Calculated properties

formula, symmetry, theory, remark, result
RbAuSe₂O₈, No. 2, HSE06 hybrid DFT, -, hole mass (harmonic mean over directions) 2.955 m_e
Cd3SSeTe, P3m1, mTASK, -, hole mass (harmonic mean over directions) 0.347 m_e
CaGa₂SiPN₃, No. 8, DFT (PBEsol), doubtful, hole mass (harmonic mean over directions) 1.402 m_e
In₅Al₂As₄P₃, No. 160, DFT (PBEsol), doubtful: the gap is so narrow that the bands may be inverted, hole mass (harmonic mean over directions) 0.091 m_e
Ba₂SbNbO₆, No. 12, HSE06 hybrid DFT, doubtful, hole mass (harmonic mean over directions) 0.317 m_e
ThOHBr, No. 166, rVV10, -, hole mass (harmonic mean over directions) 0.756 m_e; shear modulus (Hill average) 29.31 GPa; Young's modulus (Hill average) 73.39 GPa; elastic constant C11 161.8 GPa; elastic constant C12 41.68 GPa
GaAl₃InBAs₆, No. 8, HSE06 hybrid DFT, -, hole mass (harmonic mean over directions) 0.249 m_e; energy of mixing from GaAl4BAs6 and GaIn4BAs6 in the Cm structure 18.54 meV/atom
CaMgSe₂, No. 166, MGGAC, -, hole mass (harmonic mean over directions) 0.500 m_e